DFT results

Formula  Space group  System  Theory  off-diagonal fraction κOD/κL at 300 K (phonon Boltzmann transport, MLFF) [%]  4ph share of the total scattering rate of heat-carrying phonons at 300 K (phonon BTE with an ML potential) [%]  Thermal-conductivity-weighted median phonon mean free path at 300 K from the BTE with a machine-learning interatomic potential [nm]  aa component of the lattice thermal conductivity tensor at 300 K (phonon Boltzmann equation, ML interatomic potential) [W m⁻¹ K⁻¹]  MLIP-based phonon thermal conductivity in the b direction at 300 K from Boltzmann transport theory [W m⁻¹ K⁻¹]  κL along c at 300 K (MLIP-BTE) [W m⁻¹ K⁻¹]
H2 Mg1  No. 164  temperature: 300  Boltzmann equation in PET-MAD, on a structure that the potential relaxed and DFT didn't  1.00  9.0  25.8  22.77  22.77  1.93